clean W(110) surface, reaction HfCp(OMe)3 → C8H13HfO3* + H* (by C-H scission; HfCp(OMe)3 = (cyclopentadienyl)trimethoxohafnium) at a full inhibitor layer of acetic acid (bound by AcOH → C2H3O2* + ½ H2; 7.4 per nm²), less one molecule per cell,, at a gas pressure of 10 Pa, in a 1.48 nm² simulation cell
functional: transition-state theory on optB88-vdW//r2SCAN+rVV10
remark: not checked against measurements; with estimated vibrations
activation energy for reaction out of the adsorbed state from the Arrhenius equation at 250 °C: 1.58 eV
log10 of the rate constant from the adsorbed state in s⁻¹ at 250 °C: -8.2
log10 of the reaction probability per impingement at T = 250 °C: -22.9

hydroxylated monoclinic HfO$_{2}$($\bar{1}$11) surface (2.3 terminal OH/nm², 2.3 bridging OH/nm²), surface O atom (bonded to 3 Hf, and to Hf of the adsorbate; 1.1 Å below the adsorbate-free surface's top heavy atom) beside intact adsorbed HfCl4, coverage = 0.76/nm2
functional: r2SCAN ΔSCF on r2SCAN+rVV10 geometries
remark: its lab check passed, but had no case like this; partly dissociated, with a bond stretched by over 18%; at best metastable, as a reacted form is lower; a bond of the surface opens
O 1s binding energy (referenced to the vacuum level of the adsorbate-free surface, calibrated to one measured line): 535.25 eV
O 1s chemical shift referenced to the substrate's own O 1s line: 0.04 eV
initial-state O 1s chemical shift referenced to the substrate signal: 0.09 eV
final-state contribution to the O 1s core-level shift relative to the substrate peak: -0.05 eV

clean Cu(111) surface, reaction [C6H3N3]H* + RuO4 → [C6H3N3]ORuO2(OH)* at a full inhibitor layer of benzotriazole (bound by benzotriazole → C6H4N3* + ½ H2; 4.7 per nm²), at a gas pressure of 10 Pa, in a 1.48 nm² simulation cell
functional: transition-state theory on rev-vdW-DF2//r2SCAN+rVV10
remark: not checked against measurements; from a constrained structure, not a true saddle; with estimated vibrations
log10 of the reverse rate constant in s⁻¹ at 250 °C: -2.8
log10 of the reaction probability per impingement at T = 250 °C: -5.4

pristine AlN(10$\bar{1}$0), surface Al atom (bonded to 3 N, and to Cl of the adsorbate; 0.1 Å above the adsorbate-free surface's top heavy atom) beside reacted HCl (split into Cl (on Al) and H (on N)), coverage = 1.08/nm2
functional: PBEsol ΔSCF on r2SCAN+rVV10 geometries
remark: its lab check passed, but had no case like this; its calibration, in a metal, may not carry over; other products may be lower
Al 2p3/2 binding energy (referenced to the vacuum level of the adsorbate-free surface, calibrated to one measured line): 78.23 eV

neutral V atom interacting with a neutral Sr atom in vacuum, lowest-energy state found, classical scattering from the repulsive branch, as a function of c.m. collision energy
functional: scalar-relativistic PBE0
remark: not checked against measurements
transport cross section at 100 eV: 4.02 Å²
transport cross section at 300 eV: 2.46 Å²
transport cross section at 1000 eV: 1.30 Å²
transport cross section at 3000 eV: 0.638 Å²

a free-standing (100) film of 3 cation layers cut from cubic (fluorite, Fm-3m) CeO2, bare
functional: HSE06 on r2SCAN+rVV10 geometries
remark: not checked against measurements
surface energy γ (mean of both faces): 1.43 J/m2
energy relative to the bulk cubic (fluorite, Fm-3m) phase: 873.2 meV per cation
abs(E$_{vac}$(top face) − E$_{vac}$(bottom face)): 0.00 eV

amorphous In-Ga-Zn oxide (In:Ga:Zn = 2:1:1), O atom (neighbours Zn at 1.87 Å (which has 4 O), Ga at 1.95 Å (5 O), Zn at 2.07 Å (4 O), In at 2.28 Å (5 O); 2.17 Å from the defect) at an O vacancy (charge +2; the missing O was bonded to 1 In, 1 Ga and 2 Zn; nearest metals Zn at 1.9 Å, Ga at 2.0 Å, In at 2.0 Å, Zn at 2.7 Å and Zn at 3.7 Å)
functional: r2SCAN meta-GGA
remark: such values missed their lab check; a learned potential made the glass; includes a lasting rearrangement of the glass
¹⁷O quadrupole coupling constant (C_Q): -2.40 MHz
quadrupolar asymmetry: 0.35

gaseous Sn(O)H, name: hydridooxotin
functional: binary-encounter-Bethe (BEB) theory on Hartree-Fock orbitals with an ωB97M-V threshold
remark: not checked against measurements; its ionization threshold is unsure
total electron-impact ionization cross section at 10 eV: 0.104 Å²
total electron-impact ionization cross section at 12 eV: 0.570 Å²
total electron-impact ionization cross section at 15 eV: 1.38 Å²
total electron-impact ionization cross section at 20 eV: 2.71 Å²
total electron-impact ionization cross section at 30 eV: 4.38 Å²
total electron-impact ionization cross section at 50 eV: 5.48 Å²

the reaction Si3H8* + Br* → SiH3SiH2SiH2* + HBr* on Si-terminated TaSi2(10-12)
functional: rev-vdW-DF2
length of the breaking Si-H bond in the transition state: 2.03 Å
forming H-Br bond distance at the TS: 1.77 Å
absolute value of the transition-state imaginary frequency, frozen slab: 785 cm^-1
net Bader charge of the adsorbate at the transition state: -0.71 e
ZPE correction to the forward barrier: -0.12 eV

isolated iron atom on a free-standing hexagonal BN monolayer with a single nitrogen vacancy
functional: rev-vdW-DF2 on r2SCAN+rVV10 geometries
remark: not checked against measurements; leaving the opening costs more
through-layer migration barrier for an atom landing on the upper face, relative to its landing site: 2.99 eV
E$_{b}$(bottom→top) through the sheet, referenced to the landing site: 2.99 eV

OSG (SiCOH) with a Si-CH$_{2}$-Si to Si-O-Si ratio of 1:3 (Si$_{32}$C$_{16}$O$_{48}$H$_{32}$ cell), reaction Si-O + HF → Si-F + H-O of one molecule with one Si-O bond, site selected as typical, Si–O distance 1.63 Å, first shell of 4 O for the attacked Si and 2 Si for the leaving O, Si–O–Si = 128°
functional: r2SCAN on r2SCAN+rVV10 geometries
remark: not checked against measurements; the glass is a bond-switching model
reactant complex energy with respect to the isolated molecule and the empty glass: -0.32 eV

gas-phase dissociative ionization e⁻ + Hf(NMe2)3(OMe) → Hf(NMe2)3⁺ + OCH3 + 2 e⁻
functional: PBE0-D3(BJ)//ωB97X-D3(BJ)
remark: not checked against measurements
thermochemical threshold E$_{th}$(0 K): 10.29 eV

Pca2_1 HfO$_{2}$:Si with 3.12% Si on the cation sublattice and 3.12% uncompensated O vacancies on the O sublattice, cell and ions relaxed to zero stress, single Hf$_{31}$SiO$_{62}$ SQS cell, single-domain state, 1 along the long axis, 3 along P measured from the fluorite phase
functional: DFT-LDA
remark: not checked against measurements
elastic constant C$_{11}$: 404 GPa
elastic constant C$_{22}$: 400 GPa
elastic constant C$_{33}$: 371 GPa
elastic constant C$_{23}$: 139 GPa
elastic constant C$_{13}$: 130 GPa
elastic constant C$_{12}$: 166 GPa

Mo(CO)6 adsorption complex on an amorphous SiO2 surface carrying Si-CH3 groups (4.1 groups/nm²), molecularly adsorbed at 0.69 per nm²
functional: RPA@PBEsol//r2SCAN+rVV10
remark: not checked against measurements; one small patch, and a learned potential made the glass
energy of adsorption, negative when adsorption is favorable: -0.45 eV

low-k organosilicate glass (SiCOH) with a 1:1 CH3:Si ratio (Si$_{22}$C$_{22}$O$_{33}$H$_{66}$ supercell), one CO2 molecule
functional: r2SCAN on r2SCAN+rVV10 geometries
remark: not checked against measurements; the glass is a bond-switching model; in some cells a lower path may be missing, or one of the path's saddles is unconfirmed, so the barrier may be too low, or the gas only turns or shifts at the saddle
median of E$_{TS}$ − E$_{gas}$ for permeation over 5 cells (TS: highest point of the easiest path through the glass, gas: free-gas reference state): 0.31 eV
diffusion energy barrier ΔE$_{diff}$ (top of the easiest pathway through the glass, with the lowest-energy site as zero), median value for 5 cells: 0.42 eV

gaseous TeHI⁺, doublet, cation of: hydridoiodotellurium
functional: ωB97X-D3(BJ)
r(Te-H): 1.659 Å
r(Te-I): 2.558 Å
angle subtended at Te by H and I: 95 degrees

beta-Si3N4 [P63/m], Pt on Si's site, charge +1, spin 1/2, about Cs symmetry, nucleus: Pt with 4 N at 1.84 to 2.00 Å, part of the defect and with the most spin
functional: r2SCAN on HSE06 geometries
net spin within the atom's Voronoi cell: 0.377 electrons

the gas-phase reaction SnMe2(OMe)2 → SnMe(OMe)2 + Me
functional: PBE0-D3(BJ)
Sn-C bond length to the leaving ligand in the reactant: 2.125 Å
total Wiberg-Mayer bond order to the leaving ligand: 0.87
relaxed bond force constant k$_{relaxed}$ for the bond that dissociates: 224 N/m
Bader charge of the leaving ligand in the reactant: -0.33 e
electronic dissociation energy to unrelaxed fragments: 327 kJ mol⁻¹

O vacancy near the amorphous Al$_{2}$O$_{3}$/amorphous InGaZnO$_{4}$ interface, 5.1 Å deep in the a-Al$_{2}$O$_{3}$ layer measured from interface 1, bonded to 4 Al
functional: HSE06 hybrid DFT
remark: one site in one model
total spin magnetisation in charge state +2: 0.00 μB
shortest Al-Al distance across the vacancy in charge state +2: 3.10 Å

gaseous Te(OMe)2, name: dimethoxotellurium
functional: binary-encounter-Bethe (BEB) theory on Hartree-Fock orbitals with an ωB97M-V threshold
remark: not checked against measurements
Maxwellian electron-impact ionization rate coefficient at T$_{e}$ = 2 eV: 5.9e-16 m³/s
Maxwellian electron-impact ionization rate coefficient at T$_{e}$ = 3 eV: 3.6e-15 m³/s
Maxwellian electron-impact ionization rate coefficient at T$_{e}$ = 5 eV: 1.9e-14 m³/s
Maxwellian electron-impact ionization rate coefficient at T$_{e}$ = 10 eV: 9.2e-14 m³/s

CoSi [No. 198], unsupported (100) film with a thickness of 0.66 nm, made, thickness: 12 atomic layers, both terminations: Co/Si, cut 0.87 Å above the next Co/Si layer, top-face adsorbate: O (ordered, 5.2 atoms/nm²), T: 300 K, current: in-plane <100> axis of higher conductance
functional: r2SCAN meta-GGA
remark: not checked against measurements; magnetic here, unlike the bulk, perhaps spuriously
ballistic conductance per unit width: 2.56 G₀/nm
area-specific ballistic conductance G$_{bal}$/A: 0.302 ×10¹⁵ S/m²
per-area ballistic conductance ratio (G/A)/(G/A)_bulk: 4.60
conductivity relative to bulk at the same constant relaxation time: 6.27
percentage of ballistic conductance carried by majority-spin electrons: 63 %

an isolated pair of neutral Se and Os atoms, lowest electronic state found, spin-unrestricted
functional: scalar-relativistic CCSD(T)
remark: unlike r2SCAN's
difference between the numbers of majority- and minority-spin electrons at 1.8 Å: 0.00

solid HfF$_{4}$ [C2/c], etch reaction HfF4(s) + 2 CH3OH(g) → HfF2(OCH3)2(g) + 2 HF(g)
functional: RPBE//r2SCAN+rVV10
remark: only r2SCAN+rVV10 has a lab check's verdict
ΔE$_{rxn}$ per atom removed (overall reaction): 1.40 eV

Al$_{2}$O$_{3}$ [No. 167], corundum structure, uniaxial compression along [0001], all other stress components relaxed
functional: r2SCAN meta-GGA
(V − V$_{0}$)/V$_{0}$ at 0.8% strain in compression: -0.5 %
(V − V$_{0}$)/V$_{0}$ at 2% strain in compression: -1.2 %
(V − V$_{0}$)/V$_{0}$ at 4% strain in compression: -2.4 %
(V − V$_{0}$)/V$_{0}$ at 6% strain in compression: -3.6 %
(V − V$_{0}$)/V$_{0}$ at 8% strain in compression: -4.7 %
(V − V$_{0}$)/V$_{0}$ at 10% strain in compression: -5.8 %

first transition state in the aqueous cleavage of the Si-O bond of Si(OH)3-OSn(OH)3 (a cluster model of a silicate of Sn) by H3PO4, 3 further explicit waters, etchant at 1 mol/L, associative path; at this point: Si-O forms
functional: ωB97M-V/SMD//B3LYP-D4
Si-O Wiberg bond order (bond to the leaving group): 0.77
intrinsic atomic orbital (IAO) charge on the Si center: 1.87 e
IAO charge q(O) of the leaving atom: -1.04 e
bond order (Wiberg) of the nascent Si–O bond: 0.24

orthorhombic (Pca2_1) Hf$_{0.5}$Zr$_{0.5}$O$_{2}$(111) ferroelectric capacitor with Ru(0001) electrodes at zero bias, 6-cation-layer ordered-alloy film, hcp Ru coherently strained to it, single domain, abrupt interfaces, cubic fluorite as the polarization reference, 1/2 N added at the top contact per cation of the outermost layer, polarized downward
functional: PBEsol with a finer k-mesh on r2SCAN+rVV10 geometries
remark: not checked against measurements; includes any change in the interface's reconstruction
ΔE vs. the stoichiometric interface (ref. N$_{2}$, 0 K, uncorrected): -0.48 eV per N added

Ce-doped tetragonal ZrO$_{2}$ (P42/nmc) with 12.5% of the cation sites substituted, in-plane cell vectors of the polar phase's (111) plane scaled by -2% biaxial strain, own orientation of lowest energy, one special quasi-random Zr$_{28}$Ce$_{4}$O$_{64}$ cell
functional: r2SCAN meta-GGA
remark: not checked against measurements
smallest pseudocubic lattice constant: 5.125 Å
intermediate pseudocubic lattice constant: 5.130 Å
maximum pseudocubic lattice parameter: 5.277 Å

bare TiN(100), reaction Ru(PhEt)(Et-chd) → Ru(PhEt)* + Et-chd* (Ru(PhEt)(Et-chd) = (1-ethyl-1,4-cyclohexadiene)(ethylbenzene)ruthenium) at a full inhibitor layer of 3-hexyne (bound by hexyne → C6H9* + ½ H2; 2.8 per nm²), 1.78 nm² cell, gas at 10 Pa
functional: transition-state theory on r2SCAN+rVV10
remark: not checked against measurements; from a constrained structure, not a true saddle; the final products' energy is unknown; with estimated vibrations
lg(r$_{net}$ / s⁻¹) per site, competing pathways excluded, T = 150 °C: -39.7
lg(r$_{net}$ / s⁻¹) per site, competing pathways excluded, T = 250 °C: -32.4
lg(r$_{net}$ / s⁻¹) per site, competing pathways excluded, T = 350 °C: -27.4

amorphous CaMgSi2O6, reaction Ca-O + H2O → Ca-OH + H-O of one molecule with one Ca-O bond, lowest found in a search over such bonds
functional: r2SCAN on r2SCAN+rVV10 geometries
remark: barely checked against measurements; a learned potential made the glass; probably about 0.2 eV too low, to judge by coupled cluster on molecules; the search is unsure in glasses with a metal; the molecule may have easier ways to react
TS energy (relative to the isolated molecule and bare glass): -0.33 eV

TiSi$_{2}$ [No. 70], interstitial boron, ground-state configuration, B adjacent to 4 Si and 2 Ti, for B$_{2}$H$_{6}$ reacting to give dissolved B and free H$_{2}$
functional: RPBE on rescaled r2SCAN geometries
remark: not checked against measurements
energy of solution ΔE$_{sol}$ (ZPE not included): 0.81 eV
energy of solution corrected for zero-point vibrations using r2SCAN frequencies: 0.48 eV

zinc-blende CdS [F-43m], Ta on Cd's site
functional: r2SCAN with HSE06 band edges
remark: an unsure finite-size correction
0–0 transition energy for hole capture starting from charge state +2: 1.10 eV
relaxation energy E$_{rel}$ (hole capture, initial charge +2): 0.41 eV
avg. phonon energy (h⁺ capture at q = +2): 36 meV
lower bound to the Huang-Rhys S factor for hole capture at a centre in charge state +2: 11.4
classical activation energy for non-radiative capture of a hole by the defect with charge +2: 0.29 eV
luminescence band width at 300 K for capture of a hole by the defect with charge +2: 0.37 eV

VCl$_{3}$ + HCl abstraction channel of the gas-phase H + VCl$_{4}$ reaction
functional: ωB97M-V//ωB97X-D3(BJ)
remark: this method missed its lab check on transition metals' reaction enthalpies
reaction enthalpy ΔH$_{r}$ (298 K): -163.1 kJ mol⁻¹
molar Gibbs energy change on reaction at 100 °C and a pressure of 1 bar: -180.4 kJ mol⁻¹
molar Gibbs energy change on reaction at 200 °C and a pressure of 1 bar: -184.7 kJ mol⁻¹
molar Gibbs energy change on reaction at 300 °C and a pressure of 1 bar: -188.6 kJ mol⁻¹
molar Gibbs energy change on reaction at 400 °C and a pressure of 1 bar: -192.3 kJ mol⁻¹